Simulation summary

Q: What does HSE06 + spin-orbit coupling give for valence-band holes in CaGe2 (P-3m1)?
A: The maximum PF/τ at 600 K is 2.2 ×10¹⁰ W/(m K² s) and the maximum PF/τ at 900 K is 3.2 ×10¹⁰ W/(m K² s).

Task: estimate the r²SCAN result for Pd12PtAu3 (P4/mmm).
Answer: electric field gradient V_zz at Pt 1.40 ×10²¹ V/m² and EFG asymmetry parameter η at the Pt site 0.00

Task: estimate the HSE result for the H-F pair (H_{i}–F_{O}) in hexagonal GeO2.
Answer: E_bind (Fermi level at the host's own trapped hole's level, positive = bound) -0.39 eV and E_bind (E_F at midgap, positive = bound) -0.39 eV

Q: What does r2SCAN with HSE06 band edges give for Nb at the Hf position in HfTiO4 (P-1) (under the most favorable growth conditions for the defect)?
A: The defect formation energy with E_F halfway between the VBM and CBM is -0.90 eV.

Task: estimate the r2SCAN + spin-orbit coupling result for ScFe2In (Pmma).
Answer: magnetocrystalline anisotropy constant 0.89 MJ/m³ and E_MAE 0.19 meV per magnetic atom

Task: estimate the r2SCAN+rVV10 result for C6H4Cl2N2NiO (P2/c) (temp. 300 K).
Answer: κ_ph ∥ a 3.9 W m⁻¹ K⁻¹, κ_L along b 0.87 W m⁻¹ K⁻¹ and κ_ph ∥ c 2.1 W m⁻¹ K⁻¹

Task: estimate the r2SCAN + spin-orbit coupling result for Sr2MgIrO6 (I4/m).
Answer: orbital contribution to the Ir magnetic moment with spins oriented along [0.02 0.03 1] -0.027 Bohr magnetons and orbital contribution to the Ir magnetic moment with spins oriented along [1 −0.90 0.01] -0.030 Bohr magnetons

Q: What does r2SCAN+rVV10 give for the 193Ir Mössbauer spectrum of Sr6IrCu (C2/m)?
A: The iridium quadrupole splitting Δ is 0.21 mm/s, the electric field gradient V_zz at Ir is 1.31 ×10²¹ V/m² and the EFG asymmetry parameter η at the Ir site is 0.35.

Task: estimate the r²SCAN result for the 193Ir Mössbauer spectrum of BaIrAuGa2 (P4/mmm).
Answer: iridium quadrupole splitting Δ -0.34 mm/s, electric field gradient V_zz at Ir -2.17 ×10²¹ V/m² and EFG asymmetry parameter η at the Ir site 0.00

Q: What does r2SCAN+rVV10 give for Sb(0001) on BeO(11−20) (wurtzite structure)?
A: The interfacial separation is 3.17 Å.

Task: estimate the r²SCAN result for Pd4Zn3In2 (C2/m).
Answer: elastic stiffness C44 31.8 GPa, elastic stiffness C25 -10.4 GPa and elastic stiffness C35 -10.6 GPa

Task: estimate the r2SCAN + spin-orbit coupling result for Fe2MnGa (Immm).
Answer: orbital moment μ_L of Fe for spins parallel to the c axis 0.049 Bohr magnetons, orbital moment μ_L of Mn for spins parallel to the c axis 0.009 Bohr magnetons, μ_orb of Fe (spins ∥ b) 0.050 Bohr magnetons and μ_orb of Mn (spins ∥ b) 0.016 Bohr magnetons

Task: estimate the HSE06 + spin-orbit coupling result for ScSb3S6 (P21/m).
Answer: intrinsic conductivity per unit relaxation time (σ/τ) at T = 600 K 1e-05 ×10¹⁸ per Ω m s

Q: What does r²SCAN give for the 193Ir Mössbauer spectrum of Sc3NiIr2 (P4/mmm)?
A: The iridium quadrupole splitting Δ is 1.31 mm/s, the electric field gradient V_zz at Ir is 8.49 ×10²¹ V/m² and the EFG asymmetry parameter η at the Ir site is 0.00.

Q: What does r2SCAN with HSE06 band edges give for V on Ti's site in Ruddlesden–Popper Sr3Ti2O7 (I4/mmm) (in the growth that favours it most)?
A: The formation energy at the VBM for charge state +1 is -2.34 eV and the formation energy at the VBM for charge state 0 is -0.02 eV.

Q: What does r2SCAN with HSE06 band edges give for La at the Ba position in norsethite BaMg(CO3)2 (R-3c) (under the most favorable growth conditions for the defect) (remark: further charges may be stable)?
A: The formation energy at the VBM for charge state +1 is -2.20 eV, the formation energy at the VBM for charge state 0 is 2.60 eV, the formation energy at the VBM for charge state -1 is 7.28 eV, the formation energy at the VBM for charge state -2 is 13.10 eV and the formation energy at the VBM for charge state -3 is 18.82 eV.